Simulation summary

amorphous SiO2 with 4.1 OH per nm², reaction [C2H3O2]* + Ru(dmbd)(CO)3 → [C2H3O2]Ru(dmbd)(CO)2* + CO (Ru(dmbd)(CO)3 = tricarbonyl(2,3-dimethylbutadiene)ruthenium) at a full inhibitor layer of acetic acid (bound by AcOH + OH* → C2H3O2* + H2O; 3.4 per nm²), 1.45 nm² cell, gas at 10 Pa by transition-state theory on rev-vdW-DF2//r²SCAN+rVV10 (remark: not checked against measurements; an unconfirmed saddle; one patch of a glass that a learned potential made; the slab has a lower form; with estimated vibrations) -> Ea(from adsorbed state, 250 °C) in the Arrhenius rate law 1.64 eV, log k (base 10, k in s⁻¹) for the surface reaction from the adsorbed state at 250 °C -1.6, decadic logarithm of the reverse reaction rate constant, k in s⁻¹, at 250 °C 9.2, log10 of the reactive uptake coefficient at 250 °C -15.0
clean W(110) surface, reaction Ru(tmm)(CO)3 → C7H5O3Ru* + H* (by C-H scission; Ru(tmm)(CO)3 = tricarbonyl(trimethylenemethane)ruthenium) at a full inhibitor layer of ethanol (bound by EtOH → C2H5O* + ½ H2; 6.7 per nm²), less one molecule per cell,, 1.48 nm² cell, gas at 10 Pa by transition-state theory on r²SCAN+rVV10 (remark: not checked against measurements; other bonds change too; the inhibitors move aside, over an unknown barrier; the reference layer relaxed to a lower form; with estimated vibrations) -> Ea(from adsorbed state, 250 °C) in the Arrhenius rate law 0.36 eV, log10 of the forward prefactor in s⁻¹ at 250 °C, with the adsorbed state as the initial state 10.3, log k (base 10, k in s⁻¹) for the surface reaction from the adsorbed state at 250 °C 6.9, decadic logarithm of the reverse reaction rate constant, k in s⁻¹, at 250 °C 8.7, log10 of the reactive uptake coefficient at 250 °C -7.8
amorphous HfO2 with 6.7 OH per nm², reaction [C5H7O2]* + Ru(tmm)(CO)3 → [C5H7O2]Ru(tmm)(CO)2* + CO (Ru(tmm)(CO)3 = tricarbonyl(trimethylenemethane)ruthenium) at a full inhibitor layer of acetylacetone (enol) (bound by Hacac + OH* → C5H7O2* + H2O; 3.3 per nm²), 1.19 nm² cell, gas at 10 Pa by transition-state theory on r²SCAN+rVV10 (remark: not checked against measurements; one patch of a glass that a learned potential made; with estimated vibrations) -> Ea(from adsorbed state, 250 °C) in the Arrhenius rate law 2.34 eV, log10 of the forward prefactor in s⁻¹ at 250 °C, with the adsorbed state as the initial state 13.2, log k (base 10, k in s⁻¹) for the surface reaction from the adsorbed state at 250 °C -9.3, decadic logarithm of the reverse reaction rate constant, k in s⁻¹, at 250 °C 8.1, log10 of the reactive uptake coefficient at 250 °C -22.7
clean Mo(110) surface, reaction [C4H10O3P]* + Ru(tmm)(CO)3 → [C4H10O3P]Ru(tmm)(CO)2* + CO (Ru(tmm)(CO)3 = tricarbonyl(trimethylenemethane)ruthenium) at a full inhibitor layer of butylphosphonic acid (bound by BuPO3H2 → PC4H10O3* + ½ H2; 5.9 per nm²), less one molecule per cell,, 1.54 nm² cell, gas at 10 Pa by transition-state theory on r²SCAN+rVV10 (remark: not checked against measurements; from a constrained structure, not a true saddle; the reference layer relaxed to a lower form; with estimated vibrations) -> Ea(from adsorbed state, 250 °C) in the Arrhenius rate law 5.06 eV, log10 of the forward prefactor in s⁻¹ at 250 °C, with the adsorbed state as the initial state 10.8, log k (base 10, k in s⁻¹) for the surface reaction from the adsorbed state at 250 °C -38.0, log10 of the reactive uptake coefficient at 250 °C -52.8
clean Ru(0001) surface, reaction Hf(NEtMe)4 → C12H31HfN4* + H* (by C-H scission; Hf(NEtMe)4 = tetrakis(ethylmethylamido)hafnium) at a full inhibitor layer of bis(dimethylamino)dimethylsilane (bound by SiMe2(NMe2)2 → SiC6H17N2* + ½ H2; 1.9 per nm²), less one molecule per cell,, 1.57 nm² cell, gas at 10 Pa by transition-state theory on optB88-vdW//r²SCAN+rVV10 (remark: not checked against measurements; with estimated vibrations) -> Ea(from adsorbed state, 250 °C) in the Arrhenius rate law 0.72 eV, log k (base 10, k in s⁻¹) for the surface reaction from the adsorbed state at 250 °C 2.8, decadic logarithm of the reverse reaction rate constant, k in s⁻¹, at 250 °C 6.8, log10 of the reactive uptake coefficient at 250 °C -3.6
a-Al2O3 with an OH site density of 7.2 sites/nm², reaction O-H* + MoF6 → O-MoF5* + HF at a full inhibitor layer of acetic acid (bound by AcOH + OH* → C2H3O2* + H2O; 5.4 per nm²), 1.11 nm² cell, gas at 10 Pa by transition-state theory on rev-vdW-DF2//r²SCAN+rVV10 (remark: not checked against measurements; from a constrained structure, not a true saddle; its electronic state is in doubt; one patch of a glass that a learned potential made; the constraint may raise the top; the reference layer relaxed to a lower form; the slab has a lower form; the true top may be higher; with estimated vibrations) -> Ea(from adsorbed state, 400 °C) in the Arrhenius rate law 2.86 eV, log k (base 10, k in s⁻¹) for the surface reaction from the adsorbed state at 400 °C -8.2, log10 of the reactive uptake coefficient at 400 °C -25.2
amorphous Si3N4 film surface with NH2 and NH site densities of 4.3 and 4.3 nm⁻², respectively, reaction N-H* + Ru(EtCp)2 → N-Ru(EtCp)* + EtCpH (Ru(EtCp)2 = bis(ethylcyclopentadienyl)ruthenium) at a full inhibitor layer of dichlorodimethylsilane (bound by SiMe2Cl2 + H* → SiC2H6Cl* + HCl; 2.6 per nm²), less one molecule per cell,, 1.16 nm² cell, gas at 10 Pa by transition-state theory on HSE06-D3(BJ)//r²SCAN+rVV10 (remark: not checked against measurements; its edge-sharing tetrahedra may be unusually reactive; one patch of a glass that a learned potential made; the slab has a lower form; with estimated vibrations) -> Ea(from adsorbed state, 250 °C) in the Arrhenius rate law 2.89 eV, log k (base 10, k in s⁻¹) for the surface reaction from the adsorbed state at 250 °C -14.9, decadic logarithm of the reverse reaction rate constant, k in s⁻¹, at 250 °C 4.3, Arrhenius activation energy for desorption of the gaseous product at 250 °C 0.81 eV, lg(k_des/s⁻¹) for gaseous product desorption, T = 250 °C 10.5, log10 of the reactive uptake coefficient at 250 °C -24.5
bare TiN(100), reaction [C4H9S]* + Ru(tmm)(CO)3 → [C4H9S]Ru(tmm)(CO)2* + CO (Ru(tmm)(CO)3 = tricarbonyl(trimethylenemethane)ruthenium) at a full inhibitor layer of butanethiol (bound by BuSH → C4H9S* + ½ H2; 5.6 per nm²), 1.78 nm² cell, gas at 10 Pa by transition-state theory on r²SCAN+rVV10 (remark: not checked against measurements; from a constrained structure, not a true saddle; its electronic state is in doubt; the reference layer relaxed to a lower form; with estimated vibrations) -> Ea(from adsorbed state, 250 °C) in the Arrhenius rate law 4.99 eV, log10 of the forward prefactor in s⁻¹ at 250 °C, with the adsorbed state as the initial state 11.3, log k (base 10, k in s⁻¹) for the surface reaction from the adsorbed state at 250 °C -36.8